Simulation summary

With PBEsol on HSE06 geometries, we obtain for an interstitial tungsten atom (W_i) in zinc-blende gallium arsenide (No. 216) (charge +1, spin 1/2, about C3v symmetry, nucleus: As with 4 Ga at 2.37 to 2.46 Å, 5.11 Å from the atom with the most spin) (remark: the isotropic part lacks core polarization; in a test radical the isotropic part was over 25% off the all-electron value) a Fermi contact hyperfine constant of ⁷⁵As of 67.2 MHz and a ⁷⁵As dipolar hyperfine coupling A_dip (A∥ = A_iso + 2A_dip) of 15.6 MHz.